Relaxed structures from a DFT study of these cases:
- an O vacancy with added 2 F near the interface of amorphous HfO2 on amorphous SiO2
- an O vacancy near the interface of amorphous HfO2 on amorphous SiO2

They can include metastable forms and reference structures, such as a clean host or a free molecule. Learned potentials proposed many of the starting structures, and made any amorphous part.

A periodic cell (F2Hf40O149Si35), relaxed in r2SCAN:
226
Lattice="11 0 0 0 11 0 0 0 24.3671" pbc="T T T"
O 7.045 3.673 0.077
Si 8.008 2.36 0.191
Hf 8.052 7.34 0.186
Hf 3.341 10.759 0.224
O 1.228 3.263 0.566
O 0.858 8.736 0.662
O 7.037 1.246 0.931
Hf 4.349 7.595 0.897
O 9.318 2.777 1.099
Hf 10.607 4.588 1.166
O 6.259 8.011 1.24
O 1.675 0.295 1.287
O 9.042 8.696 1.44
O 8.73 5.808 1.517
Hf 7.267 10.069 1.494
Hf 10.85 10.444 1.462
O 4.027 0.897 1.864
O 3.492 9.295 1.864
O 8.998 0.123 2.027
Hf 2.294 2.127 2.057
O 0.669 5.852 2.285
O 4.165 3.38 2.525
O 3.455 6.705 2.466
Hf 5.668 1.95 2.709
O 5.852 10.793 2.949
O 0.127 1.302 2.954
O 7.378 3.015 2.992
Hf 9.218 1.862 3.143
O 0.201 9.152 3.059
O 9.827 4.1 3.249
Hf 7.925 4.967 3.248
Hf 1.616 7.625 3.199
O 7.529 9.117 3.328
O 1.48 3.423 3.379
Hf 9.336 8.297 3.454
Hf 3.747 10.453 3.5
O 6.004 5.506 3.642
Hf 4.039 5.105 3.675
O 2.551 1 3.902
Hf 0.409 4.967 4.332
O 8.167 0.586 4.416
O 8.362 6.665 4.376
O 10.921 7.085 4.398
O 2.783 8.738 4.431
O 5.354 1.684 4.638
O 2.21 5.972 4.584
Hf 6.676 10.084 4.875
Hf 1.105 1.92 4.972
O 9.982 2.294 5.197
O 4.685 10.169 5.238
O 3.907 3.882 5.312
O 9.26 9.089 5.371
O 7.665 4.409 5.47
O 6.156 8.155 5.484
O 4.499 6.269 5.573
Hf 6.569 6.202 5.744
O 0.276 0.144 5.783
O 1.317 3.841 5.787
O 10.203 5.268 6.028
Hf 9.192 0.328 6.141
Hf 4.114 8.34 6.107
Hf 9.835 7.262 6.232
Hf 4.45 2.209 6.345
O 2.424 1.631 6.586
Hf 9.118 3.592 6.609
Hf 2.779 5.139 6.577
O 7.267 10.65 6.732
O 8.071 6.753 7.102
O 0.473 8.014 7.101
O 8.407 1.82 7.26
O 2.755 9.657 7.338
O 3.179 6.994 7.442
Hf 0.803 10.046 7.353
O 4.773 0.583 7.599
O 5.929 2.87 7.6
O 0.008 3.12 7.883
O 3.44 3.65 7.938
O 5.058 8.725 7.896
O 9.804 10.373 7.878
O 1.287 5.477 8.017
O 5.875 5.764 8.095
Hf 6.714 0.948 8.263
Hf 1.727 2.344 8.383
O 8.858 4.224 8.545
O 0.987 0.505 8.77
Hf 1.688 7.381 8.764
Hf 4.019 10.242 8.923
Hf 7.816 6.021 9.014
O 9.833 6.542 9.199
Hf 5.158 3.982 9.278
Hf 10.824 4.678 9.287
Hf 4.932 7.348 9.366
F 3.28 1.34 9.546
O 0.483 8.946 9.502
O 6.005 10.37 9.553
O 8.155 0.84 9.722
O 3.196 8.437 9.683
O 6.959 7.605 9.825
Hf 10.094 10.973 9.797
O 3.858 5.748 9.938
O 5.851 2.134 10.061
O 10.158 1.958 10.187
O 1.425 3.53 10.214
O 6.943 4.532 10.171
Hf 8.275 2.867 10.491
O 1.098 6.259 10.466
O 9.121 9.355 10.686
Hf 10.425 7.746 10.844
Hf 7.104 9.416 10.942
O 3.994 3.622 11.047
O 9.893 4.104 11.072
O 3.904 10.647 11.223
O 5.141 8.376 11.287
Hf 2.586 5.058 11.444
F 0.252 0.275 11.498
Hf 4.335 1.702 11.496
Hf 0.276 2.576 11.762
O 8.934 6.746 11.809
Si 4.181 9.352 12.175
O 7.239 10.888 12.203
O 2.372 1.85 12.275
O 8.021 2.369 12.351
O 0.384 7.89 12.521
O 1.015 4.277 12.891
O 5.539 1.724 13.006
O 3.436 5.947 12.989
O 7.25 8.269 12.955
O 2.913 8.741 12.966
Si 7.092 1.238 13.059
Si 8.382 7.104 13.262
O 5.164 9.799 13.419
O 0.27 1.89 13.655
Si 1.804 1.419 13.77
O 1.929 10.862 14.032
O 7.707 5.897 14.097
Si 0.071 7.588 14.064
Si 6.145 8.723 14.117
O 9.608 4.16 14.231
O 9.47 7.807 14.246
Si 0.211 4.525 14.34
Si 4.299 6.093 14.343
O 5.343 7.353 14.368
Si 2.297 9.351 14.353
O 7.562 0.952 14.579
O 5.043 4.661 14.555
O 0.429 6.106 14.553
O 2.747 2.184 14.824
O 0.985 8.605 14.91
Si 8.386 4.804 15.096
O 7.03 9.421 15.28
O 3.384 9.302 15.55
O 0.667 3.856 15.742
O 7.199 3.852 15.693
O 3.462 6.339 15.728
Si 7.677 10.867 15.752
Si 5.581 3.945 15.912
O 4.917 2.487 16.193
Si 3.369 2.027 16.308
O 9.205 10.851 16.313
O 9.104 5.505 16.368
O 0.291 1.431 16.829
O 3.098 0.54 16.85
O 6.804 0.323 17.029
Si 3.351 9.968 17.021
Si 0.87 2.954 17.062
O 5.055 4.847 17.175
Si 4.208 6.244 17.172
O 2.476 2.948 17.304
O 5.346 7.374 17.407
Si 10.019 0.645 17.477
O 4.754 9.863 17.737
Si 8.939 5.737 17.951
O 2.352 9.129 17.977
O 9.146 1.797 18.246
O 7.651 6.602 18.235
Si 6.162 10.416 18.183
O 3.114 6.538 18.331
O 0.142 3.488 18.417
O 10.222 6.526 18.52
O 7.022 9.084 18.525
Si 6.453 7.566 18.573
O 8.695 4.34 18.719
O 10.432 10.601 18.651
Si 9.68 3.115 19.039
Si 2.598 7.922 19.043
O 5.981 0.304 19.499
O 1.222 7.615 19.767
Si 10.682 7.222 19.897
O 5.895 7.16 20.043
Si 9.902 10.197 20.134
O 3.639 8.41 20.204
O 9.864 8.585 20.232
O 8.424 10.771 20.42
Si 7.028 0.524 20.691
O 9.68 2.9 20.661
O 7.218 2.11 20.825
O 10.498 6.166 21.121
Si 4.721 7.573 21.08
O 10.883 10.862 21.244
Si 8.38 2.874 21.64
O 3.946 6.282 21.681
O 7.828 4.341 22.022
O 6.354 10.961 22.036
O 5.418 8.489 22.247
O 0.99 1.857 22.617
Si 0.415 0.322 22.69
O 5.213 4.229 22.662
Si 10.659 6.567 22.686
O 1.018 7.51 22.692
O 2.6 4.111 22.76
Si 3.883 5.146 22.855
O 8.581 2.06 23.049
Si 6.159 9.716 23.013
O 1.721 10.278 23.005
Si 6.697 4.628 23.162
O 9.412 7.432 23.166
Si 1.986 2.801 23.505
O 6.771 6.154 23.602
Si 1.593 8.678 23.612
O 10.766 5.311 23.716
O 7.523 9.323 23.798
O 10.452 0.035 23.926
O 3.201 8.614 23.854
O 3.128 1.804 24.094
O 3.925 5.922 24.265
O 5.29 10.255 24.292

A periodic cell (F2Hf40O149Si35), relaxed in r2SCAN:
226
Lattice="11 0 0 0 11 0 0 0 24.3671" pbc="T T T"
O 7.044 3.667 0.074
Si 8.012 2.354 0.182
Hf 8.068 7.341 0.187
Hf 3.371 10.759 0.199
O 1.25 3.242 0.555
O 0.91 8.706 0.706
O 7.047 1.236 0.919
Hf 4.382 7.591 0.88
O 9.33 2.769 1.077
Hf 10.62 4.569 1.135
O 1.708 0.28 1.27
O 6.291 8.019 1.26
O 8.75 5.766 1.448
O 9.05 8.675 1.466
Hf 7.275 10.068 1.501
Hf 10.876 10.461 1.466
O 4.039 0.905 1.844
O 3.54 9.298 1.823
O 9.014 0.119 2.027
Hf 2.297 2.113 2.062
O 0.677 5.844 2.253
O 3.456 6.706 2.428
O 4.173 3.377 2.521
Hf 5.678 1.95 2.696
O 0.152 1.312 2.892
O 5.865 10.812 2.938
O 7.396 3.012 2.951
Hf 9.247 1.864 3.128
Hf 1.61 7.634 3.133
O 0.216 9.194 3.07
O 9.831 4.099 3.225
Hf 7.924 4.965 3.164
O 1.503 3.423 3.386
O 7.558 9.179 3.366
O 6.007 5.54 3.543
Hf 9.36 8.359 3.484
Hf 3.75 10.442 3.473
Hf 4.04 5.118 3.644
O 2.566 1 3.894
Hf 0.422 4.982 4.297
O 8.361 6.685 4.31
O 2.812 8.716 4.342
O 8.207 0.607 4.426
O 10.931 7.106 4.375
O 5.414 1.69 4.644
O 2.224 5.983 4.56
Hf 6.681 10.148 4.895
Hf 1.145 1.949 4.998
O 10.021 2.291 5.179
O 4.684 10.158 5.203
O 3.903 3.895 5.287
O 7.606 4.419 5.374
O 6.191 8.198 5.438
O 9.318 9.11 5.438
O 4.542 6.26 5.537
Hf 6.605 6.268 5.625
O 0.335 0.155 5.793
O 1.273 3.875 5.797
O 10.177 5.265 5.943
Hf 4.114 8.302 6.047
Hf 9.24 0.381 6.155
Hf 9.833 7.241 6.225
Hf 4.473 2.25 6.32
O 2.481 1.75 6.544
Hf 9.032 3.627 6.494
Hf 2.775 5.115 6.576
O 7.348 10.629 6.771
O 8.302 1.879 7.127
O 8.046 6.759 7.061
O 2.742 9.429 7.114
O 0.415 8.017 7.161
Hf 0.845 10.036 7.361
O 4.784 0.574 7.498
O 3.239 6.913 7.491
O 5.883 2.874 7.687
O 5.043 8.755 7.836
O 3.423 3.692 7.973
O 1.23 5.499 7.957
O 10.034 10.792 8.026
O 0.079 2.905 8.07
Hf 6.695 0.973 8.232
O 5.855 5.745 8.192
O 8.925 4.355 8.331
O 1.947 0.212 8.55
Hf 1.883 2.263 8.494
Hf 1.678 7.379 8.748
Hf 3.855 10.284 8.764
Hf 7.811 6.009 9.008
Hf 10.832 4.64 9.204
O 9.814 6.544 9.231
Hf 4.915 7.379 9.294
Hf 5.19 4.002 9.364
O 0.428 9.009 9.548
O 5.988 10.442 9.542
O 8.264 1.029 9.575
F 3.591 1.59 9.593
O 3.161 8.48 9.62
O 6.945 7.644 9.802
Hf 9.927 0.007 10.025
O 3.857 5.784 9.988
O 5.986 2.18 10.225
O 1.451 3.626 10.248
O 7.037 4.505 10.184
F 0.728 1.172 10.273
O 1.08 6.312 10.453
O 9.021 9.367 10.732
Hf 8.065 2.702 10.842
Hf 10.409 7.735 10.838
O 9.844 3.825 10.854
Hf 6.955 9.434 10.964
O 4.055 3.662 11.15
O 3.852 10.675 11.241
O 5.085 8.386 11.26
Hf 2.592 5.077 11.43
O 9.683 1.363 11.518
Hf 4.328 1.702 11.589
Hf 0.259 2.605 11.808
O 8.951 6.715 11.854
O 7.136 0.078 12.088
Si 4.138 9.368 12.163
O 2.384 1.873 12.308
O 0.346 7.954 12.53
O 7.546 2.631 12.692
O 0.93 4.305 12.905
O 3.37 5.927 13.043
O 7.232 8.275 12.969
O 2.902 8.729 12.98
Si 6.89 1.235 13.202
O 5.296 1.543 13.255
Si 8.374 7.115 13.286
O 5.178 9.759 13.393
O 0.306 1.863 13.68
Si 1.841 1.436 13.804
O 1.976 10.869 14.015
O 7.689 5.92 14.132
Si 0.047 7.631 14.075
Si 6.113 8.674 14.139
O 9.582 4.168 14.235
O 9.447 7.849 14.267
Si 0.176 4.564 14.364
Si 4.25 6.06 14.378
O 5.306 7.312 14.375
Si 2.305 9.355 14.367
O 7.526 0.819 14.614
O 4.999 4.632 14.598
O 0.392 6.147 14.569
O 2.754 2.203 14.873
O 0.974 8.64 14.921
Si 8.356 4.8 15.109
O 6.983 9.334 15.339
O 3.391 9.302 15.565
O 0.654 3.878 15.749
O 7.175 3.852 15.723
O 3.43 6.327 15.769
Si 7.659 10.77 15.807
Si 5.559 3.936 15.957
O 4.911 2.477 16.271
O 9.195 10.792 16.346
Si 3.36 2.023 16.358
O 9.099 5.485 16.377
O 0.26 1.437 16.814
O 3.069 0.531 16.876
Si 3.336 9.961 17.042
O 6.803 0.272 17.073
Si 0.845 2.958 17.061
O 5.04 4.846 17.216
Si 4.184 6.236 17.208
O 2.446 2.943 17.336
O 5.314 7.375 17.434
Si 10.005 0.636 17.481
O 4.728 9.863 17.779
Si 8.925 5.731 17.956
O 2.334 9.109 17.982
O 9.122 1.792 18.239
O 7.635 6.603 18.215
Si 6.136 10.398 18.235
O 0.112 3.49 18.411
O 3.091 6.523 18.369
O 10.207 6.525 18.523
Si 6.431 7.543 18.594
O 6.987 9.066 18.59
O 8.669 4.339 18.731
O 10.444 10.615 18.665
Si 9.655 3.11 19.035
Si 2.586 7.917 19.064
O 5.96 0.308 19.534
O 1.203 7.635 19.786
Si 10.665 7.228 19.898
O 5.88 7.109 20.056
Si 9.898 10.199 20.138
O 3.64 8.408 20.213
O 9.835 8.587 20.224
O 8.426 10.796 20.414
Si 7.028 0.541 20.703
O 9.674 2.895 20.655
O 7.208 2.128 20.827
O 10.494 6.168 21.117
Si 4.718 7.564 21.09
O 10.887 10.839 21.252
Si 8.379 2.883 21.639
O 3.93 6.287 21.696
O 7.841 4.353 22.033
O 6.378 10.972 22.056
O 5.443 8.491 22.234
O 0.993 1.837 22.615
O 5.223 4.234 22.649
Si 0.423 0.302 22.694
Si 10.673 6.554 22.683
O 1.027 7.498 22.709
O 2.608 4.098 22.75
Si 3.886 5.137 22.856
O 8.582 2.057 23.04
Si 6.188 9.71 23.012
O 1.724 10.255 23.018
Si 6.7 4.635 23.166
O 9.432 7.421 23.174
Si 2.003 2.781 23.49
O 6.765 6.16 23.617
Si 1.616 8.656 23.633
O 10.788 5.281 23.686
O 3.228 8.597 23.832
O 7.551 9.317 23.795
O 10.457 0.013 23.928
O 3.155 1.783 24.046
O 3.937 5.904 24.269
O 5.319 10.237 24.293

A periodic cell (F2Hf40O149Si35), relaxed in r2SCAN:
226
Lattice="11 0 0 0 11 0 0 0 24.3671" pbc="T T T"
O 7.021 3.684 0.053
Hf 8.057 7.35 0.141
Si 7.984 2.373 0.174
Hf 3.318 10.773 0.212
O 1.204 3.263 0.551
O 0.792 8.744 0.551
O 7.016 1.264 0.931
Hf 4.341 7.619 0.889
O 9.302 2.807 1.061
Hf 10.605 4.623 1.156
O 6.26 8.004 1.214
O 1.646 0.281 1.257
O 9.052 8.713 1.402
Hf 10.825 10.407 1.369
O 8.731 5.829 1.485
Hf 7.273 10.08 1.48
O 3.996 0.904 1.853
O 3.438 9.288 1.885
O 9.015 0.15 1.971
Hf 2.242 2.116 2.051
O 0.662 5.888 2.287
O 4.182 3.398 2.492
O 3.463 6.716 2.463
Hf 5.667 1.968 2.653
O 0.171 1.406 2.904
O 5.843 10.786 2.917
O 7.384 3.03 2.973
O 0.227 9.147 2.994
Hf 9.242 1.891 3.097
O 9.833 4.131 3.226
Hf 7.917 4.99 3.222
Hf 1.661 7.654 3.216
O 7.556 9.133 3.303
O 1.531 3.475 3.389
Hf 9.358 8.289 3.414
Hf 3.755 10.473 3.501
O 5.998 5.524 3.641
Hf 4.037 5.1 3.658
O 2.562 1.019 3.906
Hf 0.41 5.003 4.325
O 8.382 6.68 4.326
O 8.198 0.596 4.356
O 10.961 7.128 4.418
O 2.79 8.766 4.477
O 5.359 1.679 4.58
O 2.22 5.987 4.586
Hf 6.691 10.108 4.842
Hf 1.121 1.976 4.961
O 10.019 2.324 5.155
O 4.701 10.208 5.246
O 3.89 3.885 5.29
O 9.303 9.106 5.312
O 7.679 4.453 5.436
O 6.159 8.186 5.464
O 4.497 6.296 5.584
O 0.32 0.155 5.688
Hf 6.57 6.237 5.737
O 1.298 3.87 5.814
O 10.217 5.322 6.027
Hf 9.237 0.328 6.069
Hf 4.14 8.382 6.148
Hf 9.893 7.336 6.234
Hf 4.446 2.186 6.275
O 2.409 1.617 6.6
Hf 9.116 3.638 6.56
Hf 2.789 5.171 6.568
O 7.315 10.657 6.68
O 8.427 1.843 7.134
O 8.104 6.843 7.067
O 0.525 8.078 7.158
Hf 0.904 10.13 7.266
O 5.952 2.91 7.418
O 2.846 9.735 7.358
O 3.202 7.02 7.492
O 4.84 0.644 7.633
O 9.871 10.329 7.764
O 3.446 3.661 7.887
O 5.119 8.749 7.932
O 0.007 3.073 7.987
O 1.295 5.497 8.024
O 5.891 5.805 8.012
Hf 6.822 1.014 8.208
Hf 1.774 2.339 8.424
O 8.838 4.292 8.456
O 0.963 0.509 8.76
Hf 1.705 7.401 8.835
Hf 7.836 6.079 8.957
Hf 4.161 10.287 8.963
Hf 5.228 3.975 9.102
Hf 10.851 4.682 9.261
O 9.834 6.531 9.266
Hf 4.911 7.349 9.391
O 6.199 10.44 9.528
O 8.486 1.098 9.594
F 3.28 1.33 9.595
O 0.475 8.937 9.642
O 3.206 8.506 9.68
O 6.132 2.238 9.849
Hf 10.12 10.781 9.759
O 6.93 7.589 9.862
O 3.83 5.803 9.997
O 6.917 4.655 10.155
O 1.402 3.47 10.282
Hf 8.007 2.906 10.522
O 1.085 6.214 10.509
O 4.029 3.531 10.678
O 9.1 9.251 10.677
O 9.853 3.747 10.853
Hf 10.474 7.656 10.955
Hf 7.099 9.383 10.988
O 10.636 0.904 11.233
O 4.014 10.75 11.221
O 5.116 8.448 11.294
Hf 2.705 4.986 11.539
Hf 3.97 1.838 11.717
Hf 0.219 2.626 11.88
O 8.984 6.66 11.908
O 7.322 10.942 12.138
Si 4.204 9.467 12.205
O 2.087 1.465 12.377
O 7.862 2.475 12.395
O 0.427 7.8 12.645
O 5.45 1.66 12.937
F 3.348 3.513 12.896
O 0.888 4.345 12.945
Si 7.014 1.242 13.032
O 3.432 6.135 13.002
O 7.283 8.269 12.969
O 2.874 9.001 12.984
Si 8.398 7.094 13.329
O 5.24 9.855 13.419
O 0.135 2.051 13.831
Si 1.508 1.233 13.918
O 7.655 5.921 14.143
Si 6.187 8.761 14.127
O 1.232 10.682 14.138
Si 0.078 7.477 14.184
O 9.505 4.129 14.325
O 9.483 7.806 14.308
Si 0.122 4.435 14.42
Si 4.286 6.194 14.37
O 5.336 7.443 14.402
Si 2.14 9.386 14.394
O 7.469 0.965 14.56
O 5.037 4.768 14.568
O 0.306 6.004 14.726
O 2.648 1.73 14.931
O 1.108 8.351 15.052
Si 8.3 4.823 15.157
O 7.087 9.431 15.283
O 3.28 9.64 15.506
O 7.128 3.848 15.725
Si 7.68 10.9 15.735
O 0.587 3.788 15.831
O 3.506 6.444 15.791
Si 5.511 3.946 15.884
O 4.872 2.466 16.03
O 9.224 10.902 16.244
Si 3.381 1.947 16.356
O 8.942 5.593 16.426
O 0.371 1.342 16.889
O 6.822 0.301 17.043
Si 0.898 2.889 17.119
Si 3.399 10.008 17.069
O 3.315 0.598 17.225
O 4.935 4.737 17.194
Si 4.279 6.228 17.211
O 2.507 2.967 17.256
O 5.585 7.166 17.407
Si 10.044 0.589 17.466
O 4.858 9.633 17.582
Si 8.984 5.7 18.024
O 2.393 9.155 17.996
Si 6.19 10.307 18.133
O 9.189 1.731 18.258
O 3.247 6.614 18.394
O 0.222 3.369 18.518
O 10.34 6.437 18.493
O 7.113 9.024 18.488
O 7.804 6.556 18.634
O 10.385 10.488 18.605
O 8.774 4.252 18.689
Si 6.553 7.509 18.653
Si 9.729 3.031 19.071
Si 2.638 7.965 19.078
O 5.937 0.153 19.473
O 1.254 7.609 19.757
Si 10.726 7.175 19.875
O 5.857 7.23 20.086
Si 9.88 10.13 20.108
O 9.878 8.52 20.22
O 3.616 8.491 20.277
O 8.396 10.687 20.42
Si 6.99 0.441 20.651
O 9.662 2.824 20.688
O 7.193 2.03 20.756
O 10.528 6.125 21.103
Si 4.686 7.609 21.123
O 10.872 10.851 21.179
Si 8.323 2.806 21.609
O 3.903 6.304 21.682
O 7.773 4.28 21.964
O 6.303 10.936 22.017
O 5.389 8.469 22.325
Si 0.412 0.332 22.619
O 0.982 1.87 22.571
O 5.183 4.247 22.647
O 1.042 7.511 22.624
Si 10.678 6.573 22.656
O 2.578 4.128 22.765
Si 3.858 5.165 22.852
O 1.723 10.295 22.939
O 8.507 2.017 23.033
Si 6.138 9.721 23.033
Si 6.68 4.624 23.122
O 9.429 7.443 23.128
Si 1.964 2.806 23.487
O 6.805 6.152 23.541
Si 1.587 8.696 23.54
O 10.787 5.338 23.71
O 7.522 9.345 23.788
O 10.443 0.051 23.853
O 3.183 8.644 23.852
O 3.103 1.802 24.07
O 3.925 5.946 24.26
O 5.283 10.262 24.321

A periodic cell (F2Hf40O149Si35), relaxed in r2SCAN:
226
Lattice="11 0 0 0 11 0 0 0 24.3671" pbc="T T T"
O 7.08 3.712 0.105
Hf 8.054 7.379 0.149
Si 8.031 2.381 0.216
Hf 3.358 10.77 0.28
O 1.24 3.283 0.605
O 0.849 8.737 0.638
O 7.06 1.254 0.909
Hf 4.345 7.596 0.942
O 9.333 2.817 1.129
Hf 10.628 4.606 1.189
O 6.259 8.015 1.214
O 1.675 0.267 1.339
O 9.055 8.731 1.4
O 8.742 5.824 1.473
Hf 7.283 10.119 1.477
Hf 10.847 10.412 1.452
O 4.026 0.9 1.921
O 3.552 9.317 1.903
O 9.024 0.154 2.045
Hf 2.26 2.121 2.123
O 0.611 5.904 2.352
O 4.126 3.37 2.535
O 3.413 6.702 2.495
Hf 5.647 1.974 2.794
O 0.188 1.412 2.954
O 7.406 2.948 3.02
O 0.173 9.111 3.044
O 5.92 10.86 2.999
Hf 7.896 4.932 3.135
Hf 9.26 1.859 3.194
O 9.809 4.12 3.288
Hf 1.601 7.628 3.268
O 7.525 9.108 3.263
O 1.515 3.49 3.446
Hf 9.305 8.22 3.405
O 5.955 5.393 3.597
Hf 3.793 10.475 3.551
Hf 3.957 5.072 3.688
O 2.588 1.025 3.988
O 8.27 6.599 4.246
Hf 0.337 5.027 4.412
O 2.819 8.756 4.442
O 8.283 0.556 4.489
O 10.875 7.141 4.501
O 2.157 6.016 4.636
O 5.291 1.754 4.711
Hf 6.793 10.041 4.889
Hf 1.117 1.968 5.017
O 4.792 10.141 5.237
O 10.041 2.304 5.266
O 3.761 3.849 5.312
O 9.109 9.04 5.284
O 6.193 8.118 5.445
O 7.663 4.374 5.481
O 4.506 6.22 5.549
O 0.308 10.988 5.487
Hf 6.587 6.162 5.629
O 1.214 3.89 5.855
O 10.137 5.392 6.118
Hf 4.169 8.302 6.069
Hf 9.284 0.318 6.228
Hf 4.338 2.25 6.425
Hf 9.832 7.444 6.353
Hf 9.127 3.641 6.626
Hf 2.729 5.143 6.623
O 2.293 1.587 6.749
O 7.315 10.662 6.777
O 8.013 6.784 7.057
O 0.608 8.101 7.072
Hf 0.975 10.144 7.116
O 8.373 1.858 7.204
O 2.885 9.585 7.152
O 3.261 6.975 7.511
O 4.803 0.603 7.594
O 5.87 2.885 7.649
O 9.763 9.84 7.678
O 0.017 0.794 7.927
O 3.414 3.728 7.929
O 5.127 8.73 7.895
O 0.009 3.262 8.025
O 1.238 5.604 8.026
O 5.808 5.746 8.128
Hf 6.747 0.999 8.223
O 8.781 4.26 8.565
Hf 1.462 2.085 8.658
Hf 1.692 7.473 8.746
Hf 4.073 10.224 8.843
Hf 7.759 6.044 8.935
F 2.071 10.972 8.919
O 9.771 6.612 9.197
Hf 5.05 4.011 9.276
Hf 10.835 4.786 9.278
Hf 4.902 7.328 9.32
Hf 10.052 10.775 9.503
O 8.435 1.106 9.648
F 3.403 1.744 9.59
O 0.444 9.041 9.586
O 6.125 10.457 9.553
O 3.196 8.48 9.656
O 6.929 7.596 9.833
O 3.786 5.772 9.956
O 5.951 2.203 10.13
O 6.841 4.635 10.219
O 1.416 3.651 10.275
O 0.285 1.177 10.387
Hf 7.99 2.963 10.517
O 1.043 6.346 10.49
O 9.057 9.338 10.634
O 9.857 3.727 10.896
Hf 10.414 7.768 10.872
Hf 7.053 9.383 10.962
O 4.043 3.706 11.176
O 5.111 8.396 11.247
O 3.934 10.702 11.185
Hf 4.337 1.753 11.537
Hf 2.588 5.106 11.461
Hf 0.306 2.624 11.779
O 9.011 6.691 11.905
Si 4.176 9.394 12.135
O 7.311 10.916 12.158
O 2.404 1.858 12.313
O 7.961 2.428 12.386
O 0.34 8.034 12.563
O 0.995 4.283 12.942
O 2.93 8.765 12.948
O 5.537 1.669 13.049
O 3.394 5.989 13.032
O 7.252 8.243 12.962
Si 7.103 1.224 13.064
Si 8.4 7.106 13.322
O 5.199 9.803 13.366
O 0.241 1.754 13.57
Si 1.802 1.396 13.775
O 1.961 10.846 14.026
Si 0.058 7.657 14.098
Si 6.14 8.72 14.111
O 9.6 4.17 14.236
O 7.708 5.918 14.167
O 9.458 7.856 14.311
Si 0.192 4.575 14.372
Si 4.281 6.106 14.368
O 5.326 7.365 14.38
Si 2.339 9.341 14.36
O 0.401 6.155 14.545
O 7.607 0.927 14.57
O 5.027 4.672 14.563
O 2.671 2.194 14.86
O 1.031 8.611 14.952
Si 8.376 4.788 15.129
O 7.022 9.416 15.276
O 3.442 9.314 15.544
O 7.179 3.833 15.698
O 0.652 3.879 15.753
O 3.451 6.344 15.755
Si 7.685 10.854 15.755
Si 5.561 3.943 15.916
O 4.877 2.492 16.189
Si 3.332 2.025 16.328
O 9.204 10.835 16.342
O 9.118 5.447 16.407
O 3.067 0.53 16.85
O 0.263 1.452 16.829
O 6.796 0.327 17.011
Si 3.364 9.963 17.026
Si 0.846 2.971 17.075
O 5.058 4.85 17.184
Si 4.199 6.239 17.198
O 2.45 2.949 17.329
O 5.31 7.394 17.436
Si 10.009 0.65 17.499
O 4.749 9.899 17.775
Si 8.918 5.729 17.981
O 2.369 9.092 17.953
O 7.62 6.602 18.192
Si 6.173 10.435 18.189
O 9.131 1.804 18.263
O 0.113 3.511 18.421
O 3.102 6.502 18.358
O 10.189 6.535 18.548
O 7.023 9.093 18.522
Si 6.444 7.578 18.58
O 10.442 10.618 18.672
O 8.665 4.345 18.77
Si 2.599 7.904 19.047
Si 9.663 3.121 19.062
O 6.021 0.342 19.492
O 1.211 7.627 19.755
Si 10.678 7.229 19.917
O 5.911 7.173 20.057
O 3.639 8.394 20.204
Si 9.92 10.21 20.161
O 9.869 8.598 20.254
O 8.441 10.784 20.448
Si 7.046 0.546 20.703
O 9.702 2.901 20.679
O 7.242 2.128 20.846
O 10.521 6.168 21.137
Si 4.728 7.576 21.094
O 10.913 10.877 21.255
Si 8.405 2.887 21.665
O 3.969 6.281 21.703
O 7.853 4.355 22.035
O 6.341 10.982 22.028
O 5.407 8.518 22.245
O 1.008 1.874 22.648
Si 0.444 0.336 22.705
O 5.236 4.228 22.685
Si 10.7 6.581 22.7
O 1.058 7.525 22.676
O 2.625 4.111 22.796
Si 3.908 5.147 22.883
Si 6.15 9.742 23.013
O 1.751 10.294 23.017
O 8.612 2.086 23.074
Si 6.72 4.643 23.173
O 9.448 7.449 23.162
Si 2.004 2.809 23.549
O 6.786 6.179 23.57
Si 1.62 8.692 23.61
O 10.818 5.338 23.743
O 7.526 9.347 23.774
O 10.466 0.042 23.928
O 3.22 8.624 23.893
O 3.128 1.804 24.146
O 3.95 5.925 24.29
O 5.306 10.293 24.3
